First-principles data

Formula & Space group & System & Method & Estimated depth of Ce³⁺'s 5d level below the conduction band [eV] \\
\hline
perovskite lanthanum yttriate & - & site: Y & r2SCAN+U, at the ground state's structure & 0.83 \\
Sr2YSbO6 & P21/c & - & r2SCAN+U, at the ground state's structure & 0.07 \\
RbGdHgS3 & Cmcm & - & r2SCAN+U, at the ground state's structure & -0.28 \\
cuspidine-type Gd₄Ga₂O₉ & - & - & PBEsol, at the ground state's structure & -0.28 \\
lanthanum zirconium oxide pyrochlore & - & - & PBEsol, at the ground state's structure & 0.09 \\
Na₃GdI₆ & C2, No. 5 & - & r2SCAN+U, at the ground state's structure & 0.66 \\
X2-yttrium oxyorthosilicate & - & - & PBEsol, at the ground state's structure & 0.50 \\
CaFe2O4-type strontium yttrate & - & - & r2SCAN+U, at the ground state's structure & 0.38 \\